We ran r2SCAN with HSE06 band edges on interstitial F (F_i) in trigonal BaInGaF6 (#156) (in the growth that favours it most) and found that its formation energy with Fermi level in mid gap is 1.25 eV.
We ran hybrid DFT (HSE06) on C on Al's site next to La on Al's site in α-Al2O3 (R-3c) (remark: C_Al–La_Al(-5) can rearrange into a lower defect; C_Al–La_Al(-5) has rearranged away from the named sites; the host may rearrange around C_Al–La_Al(-5); C_Al–La_Al(-5) may not be converged; the host may rearrange around C_Al(-3)) and found that its binding energy (positive if they attract) (Fermi level at the conduction band's bottom) is 3.89 eV.